Formula  System  Method  Remark  Result
HfO2:Sc (Pca2₁, 6.25% cation-site substitution, 1.56% of O sites vacant for charge balance)  (001) epitaxial film, biaxial strain of 0%, alloy modelled by one Hf30Sc2O63 SQS, spatially uniform switching where the spacer layers turn polar and the polar layers turn into spacers  HSE06 on r2SCAN+rVV10 geometries  not checked against measurements  switching barrier 64.9 meV per formula unit
wurtzite AlN with Si on 4.17% of the cation sites and C on 4.17% of the anion sites  unstressed, one Al46Si2C2N46 SQS, +P to −P along the lowest unconstrained path located, 48 f.u. switched  DFT-LDA  not checked against measurements  switching barrier 92.3 meV per formula unit
polar o-phase Hf0.5Zr0.5O2 (Pca21, No. 29) with Se at an anion-site fraction of 3.12%  unstressed, one Hf16Zr16O62Se2 SQS, uniform polarization inversion, polar → tetragonal → reversed polar  HSE06 on r2SCAN+rVV10 geometries  not checked against measurements; the tetragonal structure is distorted  switching barrier 78.8 meV per formula unit
polar orthorhombic (Pca21) ZrO2 with La on 3.12% of the cation sites and V on 3.12% of the cation sites  stress-free, one quasi-random Zr30LaVO64 cell, uniform polarization reversal through the tetragonal structure  DFT (PBEsol)  not checked against measurements  switching barrier 20.8 meV per formula unit; energy of the reversed state relative to the start, with the dopants left in place -8.6 meV per formula unit; spontaneous polarization (half the charge switched along c) 48.3 μC/cm²
Hf0.5Zr0.5O2:Ba (Pca2₁, 3.12% cation-site substitution, 1.56% of O sites vacant for charge balance)  (111) epitaxial film, biaxial strain of +2%, alloy modelled by one Zr16Hf15BaO63 SQS, spatially uniform switching where the spacer layers turn polar and the polar layers turn into spacers  DFT (r2SCAN)  not checked against measurements; another path to the same state is lower  switching barrier 47.5 meV per formula unit
polar orthorhombic (Pca21) Hf0.5Zr0.5O2 with Sr on 3.12% of the cation sites and W on 3.12% of the cation sites  stress-free, one quasi-random Hf15Zr15SrWO64 cell, uniform polarization reversal through the tetragonal structure  DFT (PBEsol)  not checked against measurements; probably an upper bound  switching barrier 42.6 meV per formula unit
Mg-Ti co-doped wurtzite AlN with 16.7% Mg and 16.7% Ti on the cation sites  (0001) epitaxial film, biaxial strain of +3%, alloy modelled by one Al32Mg8Ti8N48 SQS, spatially uniform P reversal passing through hexagonal BN-like layers  DFT-LDA  not checked against measurements  switching barrier 34.6 meV per formula unit; energy of the reversed state relative to the start, with the dopants left in place -2.8 meV per formula unit; spontaneous polarization (half the charge switched along c) 101.7 μC/cm²
polar orthorhombic ZrO2 (space group 29) with a cation-site Ce fraction of 12.5%  (001) epitaxial film, biaxial strain of -2%, alloy modelled by one Zr28Ce4O64 SQS, spatially uniform switching where the spacer layers turn polar and the polar layers turn into spacers  DFT (r2SCAN)  not checked against measurements  switching barrier 25.6 meV per formula unit; energy of the reversed state relative to the start, with the dopants left in place 6.6 meV per formula unit; spontaneous polarization (half the charge switched along c) 51.7 μC/cm²
polar orthorhombic (Pca21) HfO2 with Sc on 12.5% of the cation sites and W on 6.25% of the cation sites  stress-free, one quasi-random Hf26Sc4W2O64 cell, uniform polarization reversal with oxygen crossing the cation planes, through Pbcm  DFT (PBEsol)  not checked against measurements  switching barrier 169.5 meV per formula unit; energy of the reversed state relative to the start, with the dopants left in place -0.8 meV per formula unit; spontaneous polarization (half the charge switched along c) 70.8 μC/cm²
polar orthorhombic (Pca21) ZrO2 with In on 6.25% of the cation sites and compensating vacancies on 1.56% of the O sites  (111) film at +2% biaxial strain, one quasi-random Zr30In2O63 cell, uniform polarization reversal with oxygen crossing the cation planes, through Pbcm  DFT (PBEsol)  not checked against measurements  switching barrier 166.9 meV per formula unit; energy of the reversed state relative to the start, with the dopants left in place 12.5 meV per formula unit; spontaneous polarization (half the charge switched along c) 70.8 μC/cm²
Ge- and Sn-codoped o-ZrO2 (Pca2₁), Ge at 6.25% and Sn at 6.25% of the cation sublattice  unstressed, one Zr28Ge2Sn2O64 SQS, uniform polarization inversion, polar → tetragonal → reversed polar  HSE06 on r2SCAN+rVV10 geometries  not checked against measurements; the path passes a structure below both polar states  switching barrier 18.1 meV per formula unit
polar orthorhombic (Pca21) HfO2 with Y on 3.12% of the cation sites and H on 1.56% of the anion sites  stress-free, one quasi-random Hf31YO63H cell, uniform polarization reversal through the tetragonal structure  HSE06 on r2SCAN+rVV10 geometries  not checked against measurements  switching barrier 73.7 meV per formula unit
polar orthorhombic (Pca21) Hf0.5Zr0.5O2  (011) film, biaxial strain ε = +2%, one Hf16Zr16O64 quasirandom cell, lowest-lying unconstrained +P to −P path found, 32 f.u.  HSE06 on r2SCAN+rVV10 geometries  not checked against measurements  switching barrier 29.7 meV per formula unit
Si- and Ce-codoped o-Hf0.5Zr0.5O2 (Pca2₁), Si at 3.12% and Ce at 3.12% of the cation sublattice  unstressed, one Hf15Zr15SiCeO64 SQS, +P to −P along the lowest unconstrained path located, 32 f.u. switched  DFT-LDA  not checked against measurements  switching barrier 18.5 meV per formula unit
orthorhombic Pca21 ZrO2 in which Al atoms clustered next to one another take 12.5% of the metal sites and 3.12% of the O atoms are removed to balance the charge  homogeneous switching via polar/spacer layer exchange, stress-free Zr28Al4O62 cell  DFT (PBEsol)  not checked against measurements  switching barrier 34.9 meV per formula unit; energy of the reversed state relative to the start, with the dopants left in place 27.9 meV per formula unit; spontaneous polarization (half the charge switched along c) 43.8 μC/cm²
polar orthorhombic Hf0.5Zr0.5O2 (space group 29) with a cation-site Ce fraction of 12.5%  (111) film, biaxial strain ε = 0%, one Hf14Zr14Ce4O64 quasirandom cell, lowest-lying unconstrained +P to −P path found, 32 f.u.  DFT-LDA  not checked against measurements  switching barrier 26.6 meV per formula unit
HfO2:Sr (Pca2₁, 3.12% cation-site substitution, 1.56% of O sites vacant for charge balance)  (001) film with εxx = εyy = +2% in the film plane, one Hf31SrO63 SQS supercell, all polar units switched together via the tetragonal phase  DFT (r2SCAN)  not checked against measurements; the tetragonal structure is no minimum here, so the path may pass by others  switching barrier 52.7 meV per formula unit; energy of the reversed state relative to the start, with the dopants left in place 21.2 meV per formula unit; spontaneous polarization (half the charge switched along c) 39.2 μC/cm²
w-GaN:In with In at 16.7% of cation sites  (0001) epitaxial film, biaxial strain of -3%, alloy modelled by one Ga40In8N48 SQS, spatially uniform P reversal passing through hexagonal BN-like layers  DFT (r2SCAN)  not checked against measurements  switching barrier 638.9 meV per formula unit; energy of the reversed state relative to the start, with the dopants left in place 0.2 meV per formula unit; spontaneous polarization (half the charge switched along c) 141.0 μC/cm²
polar orthorhombic (Pca21) HfO2 with Si on 3.12% of the cation sites and Sn on 3.12% of the cation sites  stress-free, one quasi-random Hf30SiSnO64 cell, lowest unconstrained path found for polarization reversal in 32 formula units  DFT-LDA  not checked against measurements  switching barrier 37.8 meV per formula unit
HfO2:Y (Pca2₁, 6.25% cation-site substitution, 1.56% of O sites vacant for charge balance)  (001) film, 0% biaxial strain, Hf30Y2O63 SQS cell, homogeneous polarization switching via Pbcm with O crossing the cation planes  DFT-LDA  not checked against measurements  switching barrier 164.8 meV per formula unit; energy of the reversed state relative to the start, with the dopants left in place 2.8 meV per formula unit; spontaneous polarization (half the charge switched along c) 67.0 μC/cm²
Al0.67Sc0.33N:As (wurtzite, 2.08% of anion sites substituted)  no applied stress, one quasirandom Al32Sc16N47As supercell, single-domain homogeneous reversal by way of the h-BN-type structure  r2SCAN+rVV10  not checked against measurements  switching barrier 127.0 meV per formula unit; energy of the reversed state relative to the start, with the dopants left in place 14.3 meV per formula unit; spontaneous polarization (half the charge switched along c) 107.0 μC/cm²
polar orthorhombic ZrO2 (S.G. 29, Pca21), 3.12% O site vacancies, uncompensated  (001) film at 0% biaxial strain, Zr32O62 cell, lowest unconstrained path found for polarization reversal in 32 formula units  DFT (PBEsol)  not checked against measurements; a path that begins at a vacancy wasn't tried  switching barrier 32.7 meV per formula unit
La- and Ta-codoped o-HfO2 (Pca2₁), La at 6.25% and Ta at 6.25% of the cation sublattice  (001) film with εxx = εyy = -2% in the film plane, one Hf28La2Ta2O64 SQS supercell, all polar units switched together via the tetragonal phase  DFT (r2SCAN)  not checked against measurements  switching barrier 66.2 meV per formula unit; energy of the reversed state relative to the start, with the dopants left in place -6.9 meV per formula unit; spontaneous polarization (half the charge switched along c) 55.9 μC/cm²
Gd- and F-doped o-ZrO2 (Pca2₁), Gd on 12.5% of cation sites and F on 6.25% of anion sites  zero stress, single Zr28Gd4O60F4 SQS cell, homogeneous polarization switching with polar and spacer layers interchanged  DFT (r2SCAN)  not checked against measurements  switching barrier 75.3 meV per formula unit; energy of the reversed state relative to the start, with the dopants left in place 64.4 meV per formula unit; spontaneous polarization (half the charge switched along c) 46.0 μC/cm²
polar orthorhombic (Pca21) HfO2 with La on 6.25% of the cation sites and Nb on 6.25% of the cation sites  (001) film at 0% biaxial strain, one quasi-random Hf28La2Nb2O64 cell, uniform polarization reversal through the tetragonal structure  DFT (r2SCAN)  not checked against measurements  switching barrier 53.9 meV per formula unit; energy of the reversed state relative to the start, with the dopants left in place -5.8 meV per formula unit; spontaneous polarization (half the charge switched along c) 49.4 μC/cm²
Ca- and Ta-codoped o-HfO2 (Pca2₁), Ca at 6.25% and Ta at 12.5% of the cation sublattice  σ = 0, Hf26Ta4Ca2O64 SQS (one configuration), homogeneous P reversal through Pbcm, O anions traversing the metal planes  DFT (PBEsol)  not checked against measurements  switching barrier 155.4 meV per formula unit; energy of the reversed state relative to the start, with the dopants left in place 2.6 meV per formula unit; spontaneous polarization (half the charge switched along c) 68.6 μC/cm²
ZrO2:Eu (Pca2₁, 6.25% cation-site substitution, 1.56% of O sites vacant for charge balance)  zero stress, single Zr30Eu2O63 SQS cell, homogeneous polarization switching with polar and spacer layers interchanged  DFT (r2SCAN)  not checked against measurements  switching barrier 20.1 meV per formula unit; energy of the reversed state relative to the start, with the dopants left in place 4.8 meV per formula unit; spontaneous polarization (half the charge switched along c) 45.5 μC/cm²
polar orthorhombic (Pca2_1) Hf0.5Zr0.5O2, La on 3.12% of cation sites, Gd on 3.12% of cation sites, compensating O vacancies on 1.56% of O sites  unstressed, one Hf15Zr15LaGdO63 SQS, uniform polarization inversion, polar → tetragonal → reversed polar  DFT-LDA  not checked against measurements  switching barrier 48.3 meV per formula unit; energy of the reversed state relative to the start, with the dopants left in place 29.0 meV per formula unit; spontaneous polarization (half the charge switched along c) 50.1 μC/cm²
w-ZnO:Mn with Mn at 25% of cation sites  unstressed, one Zn36Mn12O48 SQS, +P to −P along the lowest unconstrained path located, 48 f.u. switched  r2SCAN+rVV10  not checked against measurements; an electronic state is unsure; a structure has almost no gap, so the k-mesh may be too coarse  switching barrier 62.7 meV per formula unit
Zn-Hf co-doped wurtzite AlN with 16.7% Zn and 16.7% Hf on the cation sites  (0001) film, biaxial strain ε = +1%, one Al32Zn8Hf8N48 quasirandom cell, lowest-lying unconstrained +P to −P path found, 48 f.u.  DFT-LDA  not checked against measurements  switching barrier 67.3 meV per formula unit
polar orthorhombic (Pca21) HfO2 with Sc on 12.5% of the cation sites and compensating vacancies on 3.12% of the O sites  (111) film at 0% biaxial strain, one quasi-random Hf28Sc4O62 cell, uniform polarization reversal through the tetragonal structure  DFT-LDA  not checked against measurements; the tetragonal structure is distorted  switching barrier 45.0 meV per formula unit; energy of the reversed state relative to the start, with the dopants left in place 24.6 meV per formula unit; spontaneous polarization (half the charge switched along c) 45.6 μC/cm²
HfO2:La (Pca2₁, 6.25% cation-site substitution, 1.56% of O sites vacant for charge balance)  (111) film, -3% biaxial strain, Hf30La2O63 SQS cell, homogeneous polarization switching via Pbcm with O crossing the cation planes  DFT (PBEsol)  not checked against measurements  switching barrier 129.7 meV per formula unit; energy of the reversed state relative to the start, with the dopants left in place 16.4 meV per formula unit; spontaneous polarization (half the charge switched along c) 63.9 μC/cm²